Calculated properties

With transition-state theory on HSE06-D3(BJ)//r2SCAN+rVV10, we obtain for the reaction [C5H13O2Si]* + Ru(dmbd)(CO)3 → [C5H13O2Si]Ru(dmbd)(CO)2* + CO (Ru(dmbd)(CO)3 = tricarbonyl(2,3-dimethylbutadiene)ruthenium) at a full inhibitor layer of trimethoxy(propyl)silane (bound by Si(nPr)(OMe)3 + H* → SiC5H13O2* + CH4O; 2.8 per nm²), less one molecule per cell, on a-SiO2 with an OH site density of 4.1 sites/nm² (1.45 nm² supercell, gas pressure 10 Pa) (remark: not checked against measurements; an unconfirmed saddle; one patch of a glass that a learned potential made; the slab has a lower form; with estimated vibrations) an Arrhenius activation energy for reaction from the adsorbed state (250 °C) of 2.17 eV, a log10 of the rate constant from the adsorbed state in s⁻¹ at 250 °C of -9.8, a log10(k_rev/s⁻¹) at 250 °C of 10.6 and a decadic logarithm of the reaction probability per incident molecule at 250 °C of -20.4.